First-principles data

In3Ga3P5As (space group P3m1)
functional: PBEsol
remark: doubtful: it includes the strain energy of another functional's geometry
ΔEf: -0.3 eV atom⁻¹

CoRu (space group #10)
functional: PBEsol
ΔEf: 0.2 eV atom⁻¹